Simulation summary

tetragonal Al2In3Sc2N7 [#107] by PBEsol → volume 11.1 Å3/atom